Simulation summary

HSE06 ΔSCF on r2SCAN+rVV10 geometries predicts that a surface Zr atom (bonded to 8 O; 1.9 Å below the adsorbate-free surface's top heavy atom) beside intact adsorbed HCOOH on hydroxylated (-111) surface of monoclinic ZrO₂ with 4.5 bridging OH groups per nm² (coverage 0.75 per nm²) (remark: its lab check passed, but had no case like this; at best metastable, as a reacted form is lower; a bond of the surface opens; less sure for a transition metal in a compound) has a Zr 3d5/2 binding energy shift relative to the substrate peak of 0.20 eV.